DFT results

Q: What does HSE06 on r²SCAN geometries give for a Ga atom (bonded to 6 O; 3.46 Å from the defect) at an O vacancy holding one H (charge -1; as H on metal; the missing O was bonded to 2 Ga and 1 Zn; nearest metals Zn at 1.8 Å, Ga at 1.9 Å, Ga at 2.1 Å, Zn at 2.7 Å and Ga at 3.4 Å) in amorphous GaZnO_x (Ga/Zn = 1/2) (remark: such values missed their lab check; a learned potential made the glass; metals trap two of the electrons, and in HSE06 such forms are almost never as stable as charge +1)?
A: The ⁷¹Ga quadrupolar coupling constant C_Q is -15.4 MHz.

Q: What does LAK on r²SCAN geometries give for a Ga atom (bonded to 5 O at 1.85 to 2.04 Å) in amorphous InGaO_x (In/Ga = 1/2) (melt-quench model no. 6, without defects) (remark: such values missed their lab check; a learned potential made the glass)?
A: The ⁷¹Ga quadrupolar coupling constant C_Q is 12.7 MHz.

Q: What does r²SCAN give for a Ga atom (bonded to 5 O; 3.34 Å from the defect) at an O vacancy with one H 2.1 Å away (charge -1; as H on metal; the missing O was bonded to 1 In and 2 Ga; the metals nearest to the vacant site are Ga at 1.4 Å, In at 1.7 Å, Ga at 2.5 Å, Ga at 3.4 Å and Ga at 3.4 Å) in amorphous InGaO_x (In/Ga = 1/1) (remark: such values missed their lab check; a learned potential made the glass; the structure isn't a minimum in HSE06; metals trap two of the electrons, and in HSE06 such forms are almost never as stable as charge +1)?
A: The ⁷¹Ga quadrupolar coupling constant C_Q is -7.7 MHz and the EFG tensor asymmetry is 0.83.

Q: What does r²SCAN give for a Ga atom (neighbours O at 1.83, 1.83, 1.86 and 1.92 Å; nearest metal Ga at 2.74 Å; 2.32 Å from the defect) at an O vacancy (charge +2; the missing O was bonded to 2 Ga and 1 Zn; nearest metals Ga at 2.3 Å, Zn at 2.4 Å, Ga at 2.6 Å, Ga at 3.5 Å and Ga at 3.6 Å) in amorphous oxide with a metal composition of In:Ga:Zn = 1:4:1 (remark: such values missed their lab check; a learned potential made the glass)?
A: The ⁷¹Ga quadrupolar coupling constant C_Q is 31.3 MHz and the EFG tensor asymmetry is 0.66.

Q: What does LAK on r²SCAN geometries give for a Ga atom (bonded to 5 O at 1.88 to 1.98 Å) (the higher in coupling of 2 such) in amorphous InGaO_x (In/Ga = 1/5) (melt-quench model no. 7, without defects) (remark: such values missed their lab check; a learned potential made the glass)?
A: The ⁷¹Ga quadrupolar coupling constant C_Q is 19.0 MHz.

Task: estimate the r²SCAN result for a Ga atom (neighbours O at 1.87, 1.88 and 1.90 Å; H at 1.54 Å; nearest metal Zn at 3.08 Å; 1.54 Å from the defect) at an O vacancy holding two H (charge 0; as two H on metals; the missing O was bonded to 2 Ga and 1 Zn; nearest metals Ga at 1.8 Å, Ga at 2.1 Å, Zn at 2.1 Å, Ga at 3.5 Å and Zn at 3.7 Å) in amorphous GaZnO_x (Ga/Zn = 1/1) (remark: such values missed their lab check; a learned potential made the glass).
Answer: ⁷¹Ga quadrupolar coupling constant C_Q 32.4 MHz and EFG tensor asymmetry 0.85

Q: What does r²SCAN give for a Ga atom (bonded to 4 O; 2.38 Å from the defect) at interstitial H (charge -1; as H on metal; nearest metals In at 1.8 Å, In at 2.3 Å, Ga at 2.4 Å, Ga at 2.6 Å and Ga at 2.9 Å) in amorphous In-Ga oxide (In:Ga = 3:1) (remark: such values missed their lab check; a learned potential made the glass; it may ionize in a larger cell; usually not the lowest form at this charge; the sign means little, as η is near 1)?
A: The ⁷¹Ga quadrupolar coupling constant C_Q is -11.9 MHz and the EFG tensor asymmetry is 0.99.

Task: estimate the r²SCAN result for a Ga atom (bonded to 5 O; 3.84 Å from the defect) at an O vacancy (charge +2; the missing O was bonded to 3 In and 1 Ga; nearest metals Ga at 1.8 Å, In at 2.1 Å, In at 2.1 Å, In at 2.6 Å and Ga at 3.8 Å) in amorphous InGaO_x (In/Ga = 2/1) (remark: such values missed their lab check; a learned potential made the glass; includes a lasting rearrangement of the glass).
Answer: ⁷¹Ga quadrupolar coupling constant C_Q 13.8 MHz and EFG tensor asymmetry 0.67

Task: estimate the r²SCAN with semicore states result for a Ga atom (bonded to 5 O at 1.83 to 2.22 Å) (the lower in coupling of 2 such) in amorphous oxide with a metal composition of In:Ga:Zn = 3:2:1 (melt-quench model no. 4, without defects) (remark: such values missed their lab check; a learned potential made the glass).
Answer: ⁷¹Ga quadrupolar coupling constant C_Q -25.5 MHz

Task: estimate the LAK on r²SCAN geometries result for a Ga atom (bonded to 4 O at 1.83 to 1.89 Å) in InGaZnO₄ (amorphous, quench rate = 3 K/ps) (melt-quench model no. 6, without defects) (remark: such values missed their lab check; a learned potential made the glass).
Answer: ⁷¹Ga quadrupolar coupling constant C_Q 12.5 MHz

Q: What does r²SCAN give for a Ga atom (with a share of the trapped electrons; neighbours O at 1.87, 1.88 and 1.93 Å; nearest metal Ga at 2.40 Å; 1.57 Å from the defect) at an O vacancy (charge 0; the missing O was bonded to 3 Ga; nearest metals Ga at 1.4 Å, Ga at 1.6 Å, Ga at 2.6 Å, Ga at 3.3 Å and Ga at 3.3 Å) in amorphous Ga-Zn oxide (Ga:Zn = 5:1) (remark: such values missed their lab check; a learned potential made the glass; includes a lasting rearrangement of the glass)?
A: The ⁷¹Ga quadrupolar coupling constant C_Q is -27.0 MHz and the EFG tensor asymmetry is 0.71.

Q: What does r²SCAN give for a Ga atom (bonded to 4 O; 2.93 Å from the defect) at interstitial H (charge -1; as H on metal; nearest metals Zn at 1.8 Å, In at 2.0 Å, Zn at 2.6 Å, Ga at 2.8 Å and Ga at 2.9 Å) in amorphous oxide with a metal composition of In:Ga:Zn = 1:3:2 (remark: such values missed their lab check; a learned potential made the glass; usually not the lowest form at this charge)?
A: The ⁷¹Ga quadrupolar coupling constant C_Q is 11.9 MHz and the EFG tensor asymmetry is 0.56.